Computed values

Q: What does RPBE//rev-vdW-DF2 give for WOF* → WF* + O* on F-precovered, Si-terminated tetragonal WSi₂(112) (9.6 F/nm²) (1.24 nm² surface supercell) (remark: this method puts whole depositions too far uphill; the surface itself rearranges; the layer rearranges into a higher form than its reference, and a lower one may exist; may include a further rebuilding of the surface)?
A: The reaction energy (each species adsorbed separately) is 0.13 eV.